We ran r2SCAN+U on tetragonal ZnMo2O7 (space group P-42_1m, No. 113) (spin-unpolarized) and found that its calculated density is 3.93 g/cm3.
We ran r2SCAN+rVV10 on cubic Sb(SO4)F3 (space group P2_13, No. 198) and found that its calculated E_g is 4.21 eV.
We ran DFT (r2SCAN) on TiZnSb (space group P4/nmm) and found that its net spin moment is 0.00 μB per atom.
We ran DFT (r2SCAN) on monoclinic LiCaB9 (space group C2/m, No. 12) and found that its formation enthalpy is -0.39 eV/atom.
We ran DFT (r2SCAN) on orthorhombic Np2P2H (space group Ibam, No. 72) and found that its volume is 18.8 Å³/atom.
When trigonal Na2SO3 (disodium sulfite) (space group P-3, No. 147) is calculated with DFT (r2SCAN), the net spin moment is 0.00 μB per atom.
When the (212) surface plane of tetragonal SrPb2Bi (space group P4/mmm, No. 123) is calculated with r2SCAN+rVV10 (remark: perhaps lowered by a distortion), the surface energy γ is 0.56 J/m².
We ran the study of a defect (r2SCAN, against HSE06's band edges, with one trapped carrier's self-interaction removed) on Mg on Sc's site in SrSc2O4 (space group Cmcm) and found that its dopant formation energy ΔE_f at E_F = E_VBM + E_g/2 is 0.22 eV.
When cubic Cs2TlBiTe3 (space group P2_13, No. 198) is calculated with r2SCAN+rVV10, the calculated density is 5.89 g/cm3 and the cohesive energy per atom is 2.77 eV/atom.
We ran DFT (r2SCAN) on a neutral Sc vacancy in ScZn (space group Pm-3m) (Sc-rich) and found that its E_f is 0.50 eV.
When Mg2Ta2Ru3 (space group I4/mmm) is calculated with DFT (r2SCAN), the shear modulus μ is 95 GPa and the Young's modulus E is 229 GPa.
We ran hybrid DFT (HSE06) on BaMn15S16 (space group R-3m) and found that its formation enthalpy is -1.19 eV/atom.
When Ag24(AsO4)7(PO4) (space group R3) is calculated with hybrid DFT (HSE06), the E_hull (compound itself excluded from the hull) is 4 meV atom⁻¹.
When tetragonal NbW2Mo2As4 (space group P4/m, No. 83) is calculated with r2SCAN+rVV10, the calculated density is 10.28 g/cm3, the E_hull (compound itself excluded from the hull) is 64 meV atom⁻¹, the cohesive energy per atom is 5.61 eV/atom and the DOS at E_F is 0.29 per eV per atom.
When a neutral N vacancy defect in rhombohedral MgB16N16 (space group R3m, No. 160) (N-rich conditions) is calculated with DFT (r2SCAN), the E_f is 5.28 eV.
When hexagonal Mn3Fe3BP2 (space group P-62m, No. 189) is calculated with DFT (r2SCAN), the shear modulus μ is 119 GPa and the Young's modulus E is 297 GPa.